Computed values

crystal, case, theory, remark, Mg 2p XPS chemical shift vs. Mg on the In site (q = -1) [eV], "initial-state component of the Mg 2p XPS chemical shift, referenced to magnesium substituting for indium in the -1 charge state [eV]", final-state contribution to the Mg 2p core-level shift relative to Mg on the In site in charge state -1 [eV]
bixbyite In2O3, "complex formed by a Ge substitutional on In and a Mg substitutional on In, charge 0, on the In site with 6 O at 2.18 Å and the In site with 6 O at 2.13 to 2.23 Å, atom: Mg with 6 O at 2.06 to 2.38 Å, part of the defect", r²SCAN ΔSCF, "such values missed their lab check, which had only other elements; the frozen core may make Mg's shifts 10 to 20% too large", 0.54, 0.53, 0.01